Calculated properties

PET-MAD-S 1.6 (machine-learned potential) gives Ag2GeSeTe2 (space group Cmc21, #36) a ΔH_f of -0.12 eV/atom. hybrid DFT (HSE06) predicts that SrCu2Se2 (space group I4/mmm) has a ΔH_f of -1.02 eV/atom. AM05 gives RhCu2Zn4 (space group I4/mmm, #139) (remark: doubtful: it includes the strain energy of another functional's geometry) a ΔH_f of -0.13 eV/atom. SevenNet-l3i5+D3(BJ) (machine-learned potential) gives La2I5Br (space group Amm2) a ΔH_f of -1.95 eV/atom. DFT (r2SCAN) gives Pd2Ag2Al (space group I4/mmm) a ΔH_f of -0.50 eV/atom. DFT (r2SCAN) gives Cu2CdGeSe3S (space group P1, #1) a ΔH_f of -0.43 eV/atom. PET-MAD-S 1.6+D3(BJ) (machine-learned potential) predicts that Li3As (space group Fm-3m, #225) has a ΔH_f of -0.84 eV/atom. In experiments on Li3As (P63/mmc), the formation enthalpy is -340 kJ/mol. DFT (PBEsol) predicts that ZnIn3PTe4 (space group P1, #1) has a ΔH_f of -0.30 eV/atom. RPA@r2SCAN predicts that AlBF4 (space group I-42m, #121) has a ΔH_f of -2.47 eV/atom. DFT (PBEsol) predicts that In3NPSb (space group P3m1, #156) has a ΔH_f of 0.15 eV/atom. DFT (PBEsol) gives Co2Sn2Si (space group P-3m1) a ΔH_f of -0.18 eV/atom. PET-OMAD-S (machine-learned potential) gives Mg2CuGaS4 (space group I-42m, #121) a ΔH_f of -1.00 eV/atom. DFT (r2SCAN) gives Cs2KAu3Br6 (space group C2/m, #12) a ΔH_f of -1.14 eV/atom. hybrid DFT (HSE06) gives Lu4SnC2Sb (space group P-6m2, #187) a ΔH_f of -0.75 eV/atom. hybrid DFT (HSE06) gives GaAl3N3As (space group Cm, #8) a ΔH_f of -0.70 eV/atom. DFT (PBEsol) gives ZrNbRu2 (space group Fm-3m, #225) a ΔH_f of -0.39 eV/atom. BLYP gives YMoN3 (space group Ama2, #40) (remark: doubtful: it includes the strain energy of another functional's geometry) a ΔH_f of -1.17 eV/atom. hybrid DFT (HSE06) predicts that LaRhNiGa2 (space group I-4m2, #119) has a ΔH_f of -0.76 eV/atom. DFT (r2SCAN) predicts that WHfMo2S8 (space group P-6m2, #187) (remark: doubtful: it includes the strain energy of another functional's geometry) has a ΔH_f of -1.06 eV/atom. DFT (r2SCAN) gives MgPtAs (space group F-43m, #216) a ΔH_f of -0.67 eV/atom. DFT (PBEsol) predicts that AgCuHgSiTe4 (space group I-4, #82) has a ΔH_f of -0.07 eV/atom. r2SCAN-L predicts that ordered Hf0.25Zr0.75P (space group Pm-3m, #221) has a ΔH_f of -1.40 eV/atom. LAK gives MgScZr2 (space group P4mm, #99) (remark: doubtful: it includes the strain energy of another functional's geometry) a ΔH_f of 0.01 eV/atom. r2SCAN-L predicts that Mg6ZnSe3Te4 (space group R3m, #160) (remark: doubtful: it includes the strain energy of another functional's geometry) has a ΔH_f of -1.07 eV/atom.